Formula & Symmetry & System & Theory & Electron affinity [eV] \\
\hline
Si$_2$GeN$_4$ & P2$_1$/m & (010) slab, 7.5 Å slab & GGA-PBE & 4.94 \\